DFT results

Task: estimate the SevenNet-l3i5 (machine-learned potential) result for LaGaF6 [R-3] (remark: doubtful).
Answer: lowest optical phonon at the zone centre (negative if imaginary) 20.52 cm⁻¹